Calculations on Cu2MgSiSe2Te2 (space group C2) with r2SCAN+rVV10 yield an average electron effective mass of 0.16 m₀.

With r²SCAN, we obtain for BrCl3Li2Na2 (space group P4/mmm, No. 123) an average electron effective mass of 0.41 m₀.

Calculations on Ca2AgO6I (space group R3) with LDA yield an average electron effective mass of 0.48 m₀.

With r²SCAN, we obtain for Cd5S3Te2 (space group Imm2) an average electron effective mass of 0.11 m₀.

Calculations on Ag2GaInO4 (space group Pnnm, No. 58) with PBEsol yield an average electron effective mass of 0.31 m₀.

Calculations on Al4As4GaSb (space group I-4m2, No. 119) with PBEsol yield an average electron effective mass of 0.11 m₀.

With r2SCAN+rVV10, we obtain for GaIn2N5Y2 (space group R-3m, No. 166) an average electron effective mass of 0.17 m₀.

With PBEsol, we obtain for Na5LiO6 (space group Cm) an average electron effective mass of 0.99 m₀.

Calculations on F6LiNaPd (space group P312, No. 149) with r²SCAN (remark: doubtful) yield an average electron effective mass of 4.38 m₀.

Calculations on Pb3CdS4 (space group Pmmm) with r²SCAN yield an average electron effective mass of 0.30 m₀.

Calculations on Ni4O8SiSn (space group F-43m, No. 216) with AM05 (remark: doubtful: the gap is so narrow that the bands may be inverted) yield an average electron effective mass of 0.57 m₀.

With PBEsol, we obtain for Cl5FRaSn (space group Cm, No. 8) an average electron effective mass of 0.46 m₀.

Calculations on AsScSeTe2 (space group R-3m, No. 166) with optB88-vdW yield an average electron effective mass of 0.09 m₀.

With AM05, we obtain for AcCsSeTe (space group R3m, No. 160) an average electron effective mass of 0.57 m₀.

Calculations on PbMgS2 (space group C2/m) with r2SCAN+rVV10 (remark: doubtful) yield an average electron effective mass of 0.32 m₀.

With PBEsol, we obtain for H2HfTe (space group R3m, No. 160) (remark: doubtful: the gap is so narrow that the bands may be inverted) an average electron effective mass of 0.26 m₀.

Calculations on FI2Y (space group P63/mmc, No. 194) with vdW-DF3-opt1 yield an average electron effective mass of 0.71 m₀.

Calculations on BaLa2SnO6 (space group R3) with r²SCAN yield an average electron effective mass of 0.53 m₀.

With TM, we obtain for AgBr2Cl4Fr2Sb (space group I4/mmm, No. 139) an average electron effective mass of 0.34 m₀.

Calculations on MgSe2Sr (space group R3m, No. 160) with r²SCAN (remark: doubtful) yield an average electron effective mass of 0.86 m₀.

With PBEsol, we obtain for Li2Se3Si (space group Cc, No. 9) (remark: doubtful) an average electron effective mass of 0.37 m₀.

Calculations on Be2HgMgSe4 (space group I-4, No. 82) with PBEsol yield an average electron effective mass of 0.17 m₀.

With WC, we obtain for KLaSe2 (space group R-3m, No. 166) (keeping the RbLaSe2 lattice) an average electron effective mass of 0.68 m₀.

With vdW-DF-C09, we obtain for CaMgSe2 (space group R3m) an average electron effective mass of 0.84 m₀.

With HSEsol, we obtain for CuHg2GaTe3S (space group Cm) an average electron effective mass of 0.06 m₀.

With rSCAN, we obtain for GeRb2S4Zn (space group I-42m, No. 121) an average electron effective mass of 0.69 m₀.

With PBEsol+D3, we obtain for BeMgSe2 (space group I-42d, No. 122) an average electron effective mass of 0.33 m₀.

With PBEsol, we obtain for As3Ca4Cs (space group P4/mmm, No. 123) an average electron effective mass of 0.35 m₀.

Calculations on Sb3O4Br (space group P4/mmm) with mTASK yield an average electron effective mass of 0.30 m₀.

With LDA, we obtain for HfN2Zn (space group I41/amd, No. 141) an average electron effective mass of 0.36 m₀.

Calculations on GdHS (space group P63/mmc, No. 194) with MVS yield an average electron effective mass of 0.49 m₀.

With SCAN, we obtain for KAsS2 (space group P-3m1) an average electron effective mass of 0.23 m₀.